Calculated properties

PBEsol gives Co4 Cr1 Ga3 in #123 (at p = 12 GPa) a lattice parameter a of 2.793 angstrom, a unit cell dimension c of 11.10 angstrom, a crystallographic density D_x of 9.531 g/cm3, a mean distance to the closest neighbouring atom of 2.406 angstrom, a minimum first-shell distance around Cr of 2.383 angstrom and a longest center-to-vertex distance in the Cr coordination polyhedron of 2.383 angstrom.

r²SCAN gives TaPt6Ni2 in C2/m a lattice parameter a of 8.648 angstrom, a unit-cell parameter b of 3.865 angstrom, a unit cell dimension c of 8.215 angstrom, a crystallographic density D_x of 18.71 g/cm3, a mean distance to the closest neighbouring atom of 2.684 angstrom and a conventional unit cell angle β of 108.3 degrees.

PBEsol predicts that Co1 Ti1 in #62 has a lattice parameter a of 5.205 angstrom, a unit-cell parameter b of 4.059 angstrom, a unit cell dimension c of 4.840 angstrom, a crystallographic density D_x of 6.939 g/cm3 and a mean distance to the closest neighbouring atom of 2.364 angstrom.

r²SCAN gives Ag3 Au2 in #71 a lattice parameter a of 2.880 angstrom, a unit-cell parameter b of 4.147 angstrom, a unit cell dimension c of 14.56 angstrom, a crystallographic density D_x of 13.70 g/cm3, a mean distance to the closest neighbouring atom of 2.880 angstrom and a minimum first-shell distance around Ag of 2.880 angstrom.